According to optB88-vdW, the (010) surface plane of Ba2Se3 (space group P-1) (9.8 Å thick film) has an electron affinity of 2.30 eV.
At the DFT-PBEsol level, the (110) surface plane of ordered Mg0.5Cd0.5S0.5Se0.5 (space group Pmn21) (10.8 Å thick film) shows an electron affinity of 4.09 eV.
According to DFT-HSE06, the (11-20) surface plane of ordered Cd0.4Zn0.6S0.2Te0.8 (space group R3m) (8.6 Å thick film) has an electron affinity of 3.47 eV.
According to HSE12s, the (11-20) surface plane of CsSnSb (space group P63mc) (6.7 Å thick film) has an electron affinity of 2.14 eV.
According to r²SCAN+SOC, the (110) surface plane of BaCuMnSe3 (space group Cmcm) (3.8 Å thick film) has an electron affinity of 4.44 eV.
At the MS-PBEl level, the (001) surface plane of K2HgTe2 (space group C2/m) (8.4 Å thick film) shows an electron affinity of 1.78 eV.
At the DFT (LDA) level, the (001) surface plane of pyrite-type plumbic oxide (space group Pa-3) (10.8 Å thick film) shows an electron affinity of 7.77 eV.
At the DFT-PBEsol level, the (100) surface plane of ordered Cs0.5Rb0.5HCl2 (space group I422) (14.3 Å thick film) shows an electron affinity of 1.70 eV.
At the HSEsol level, a 2D sheet of AcFBrI (space group R3m) (thickness 1 layer) (remark: doubtful) shows an electron affinity of 2.80 eV.
At the DFT-r2SCAN level, the (11-20) surface plane of LaNiO6I (space group P312) (7.8 Å thick film) shows an electron affinity of 5.12 eV.
According to DFT (LDA), a 2D sheet of ordered HfS1.5Se0.5 (space group P21/m) (number of layers: 3) has an electron affinity of 5.43 eV.
At the SOGGA level, the (010) surface plane of ordered Cd0.75Zn0.25Te (space group Pmc21) (15.6 Å thick film) shows an electron affinity of 4.03 eV.
At the DFT-HSE06 level, the (11-20) surface plane of ordered Sn0.4Ge0.6Se0.2Te0.8 (space group R3m) (8.7 Å thick film) shows an electron affinity of 3.88 eV.
At the vdW-DF3-opt2 level, a 2D sheet of boron monoselenide shows an electron affinity of 3.22 eV.
At the optPBE-vdW level, the (010) surface plane of iron(II) diphosphate (space group C2/m) (11.9 Å thick film) (remark: doubtful: the cells may differ in a second way, such as a distortion that only some of them made, so their differences needn't come from the stated change) shows an electron affinity of 4.47 eV.
According to MS-B86bl, a sheet of Ti2TeSe6 (space group C2/m) (2 layers) has an electron affinity of 4.99 eV.
At the HISS level, lead on the indium site in a sheet of ordered In0.5Ga0.5Te (substituted fraction x = 1/9) (remark: doubtful) shows an electron affinity of 4.22 eV.
According to DFT-PBEsol, the (110) surface of Tl4InBr5 (space group I4/m) (22.0 Å film) has an electron affinity of 3.17 eV.
According to r²SCAN+D3(BJ)-ATM, the (010) surface of Hg2Zn3Se3Te2 (space group Cm) (4.2 Å film) has an electron affinity of 3.58 eV.
According to DFT (LDA), a 2D sheet of Sb2STe2 (remark: doubtful) has an electron affinity of 4.79 eV.
According to DFT-HSE06, a (100)-oriented slab of RbIn4I5 (~11 Å thick ({310} of the parent cubic lattice), outermost In replaced by Li) has an electron affinity of 2.38 eV.
According to DFT-HSE06, a 2D sheet of YHSe2 has an electron affinity of 3.87 eV.
At the DFT-r2SCAN level, the (001) surface plane of nickel(II) metavanadate (space group C2/c) (8.0 Å thick film) shows an electron affinity of 6.20 eV.
According to LAK, the (100) surface plane of CsAlTe2 (space group I4/mcm) (13.4 Å thick film) has an electron affinity of 2.71 eV.